PbAsF7(101) slab (space group P-1), F termination above a half-occupied layer of F, a half-occupied layer of F, AsF, F and F, from the bulk band edges
functional: r2SCAN+rVV10
electron affinity: 4.7 eV

InMg2AgS4(001) slab (space group I-42m), a half-occupied layer of AgIn termination above 2 S, from the bulk band edges
functional: DFT-r2SCAN
electron affinity: 4.8 eV

Sr3Ge2As4 (space group P21/c), (010) surface, ending in Sr2As over As, from the bulk band edges
functional: r2SCAN+rVV10
electron affinity: 3.1 eV

Cu2MgGeTe4 (space group I-42m), (110) surface, ending in MgGeTe2 over Te, from the bulk band edges
functional: DFT-HSE06
electron affinity: 4.6 eV

ScLaTeO6(10-10) slab (space group P-31c), Sc (out of ScTe) termination above 2 O, 2 O, Te (out of ScTe) and 2 O, from the bulk band edges
functional: DFT-r2SCAN
electron affinity: 2.0 eV

PdBa2O3(110) slab (space group Immm), O termination above Ba2PdO2, from the bulk band edges
functional: DFT-r2SCAN
electron affinity: 4.2 eV

PdSe2 (space group C2/c), (001) surface, ending in Se over Pd, from the bulk band edges
functional: DFT-r2SCAN
electron affinity: 5.2 eV
measured: PdSe2 (Pbca): electron affinity 4.35 eV (nanostructure, 10.5 nm thick nanosheet)

BaMnO(BO3) (space group Pnma), (100) surface, ending in half a plane of O over B, from the bulk band edges
functional: DFT-HSE06
electron affinity: 3.0 eV